First-principles data

- FeCo₃PtNi₃ (P4̄m2, tetragonal): vdW-DF-C09 DOS within ~0.2 eV of E_F 1.044 states/eV per atom, spin polarization near the Fermi level -59.15 %, highest spin moment of any atom 2.603 μ_B
- MnFe₆Co (P4/mmm, tetragonal), -0.5% biaxial strain in the (001) plane: DFT-PBE DOS within ~0.2 eV of E_F 0.850 states/eV per atom, spin polarization near the Fermi level 27.08 %, highest spin moment of any atom 2.336 μ_B, E_strained − E_unstrained 0.471 meV/atom, average in-plane stress (tensile positive) -1.268 GPa
- Ag4SrCS (P-6m2): DFT-PBEsol DOS within ~0.2 eV of E_F 0.234 states/eV per atom
- Ta₃CrSe₈, freestanding sheet: DFT-PBE DOS within ~0.2 eV of E_F 0.293 states/eV per atom, spin polarization near the Fermi level -36.96 %
- LaCu₃Pt₂ (P6/mmm, hexagonal), +0.8% uniaxial strain along [1-100]: vdW-DF2 DOS within ~0.2 eV of E_F 0.267 states/eV per atom
- La₂TiRuO₆ (P4/mmm, tetragonal): WC DOS within ~0.2 eV of E_F 0.278 states/eV per atom
- antiperovskite Co₃InN: DFT-PBE DOS within ~0.2 eV of E_F 0.597 states/eV per atom, spin polarization near the Fermi level -38.20 %, highest spin moment of any atom 0.948 μ_B
- TaNbWC₃ (I4mm, tetragonal): rev-vdW-DF2 DOS within ~0.2 eV of E_F 0.397 states/eV per atom
- Tl₂HI (P4/mmm, tetragonal), at 1 GPa: DFT-PBEsol DOS within ~0.2 eV of E_F 0.092 states/eV per atom
- HfPtSe₂Te₂ (Pm, monoclinic): r²SCAN+rVV10 DOS within ~0.2 eV of E_F 0.195 states/eV per atom
- TiWGe₂Si₂ (C2, monoclinic): DFT-PBEsol DOS within ~0.2 eV of E_F 0.417 states/eV per atom
- PtPd3Ge2Si2 (Pm), at 2 GPa: LAK DOS within ~0.2 eV of E_F 0.227 states/eV per atom